{"compound": "BaPm₂PtO₅", "space_group": "P4/mbm, No. 127", "method": "DFT (r2SCAN)", "basal-plane hole effective mass [m₀]": 5.0, "hole effective mass along [001] [m₀]": 1.2}